We ran r2SCAN+rVV10 on the reaction Se-Se + HCl → Se-Cl + H-Se of one molecule with one Se-Se bond in non-crystalline GeSe2 (at one 2.4 Å bond picked for a low transition state, with the attacked Se bonded to 1 Ge and 1 Se, and the leaving Se to 1 Ge and 1 Se at an angle of 94° to the bond, in the product) (remark: a learned potential made the glass) and found that its d(Se_attacked–Se_leaving) is 5.13 Å, its separation between the Se under attack and the incoming molecule's Cl is 2.44 Å, its d(Cl_molecule–H_transferred) is 4.45 Å and its Se(leaving)–H(transferred) distance is 1.48 Å.

When the reaction Se-Se + HF → Se-F + H-Se of one molecule with one Se-Se bond in non-crystalline As2Se3 (at one 2.37 Å bond picked as typical, with the attacked Se bonded to 1 Se and 1 As, and the leaving Se to 1 Se and 1 As at an angle of 90° to the bond, with the molecule beside it, before it reacts) is calculated with r2SCAN+rVV10 (remark: a learned potential made the glass), the d(Se_attacked–Se_leaving) is 2.34 Å, the separation between the Se under attack and the incoming molecule's F is 3.07 Å, the d(F_molecule–H_transferred) is 0.96 Å and the Se(leaving)–H(transferred) distance is 3.11 Å.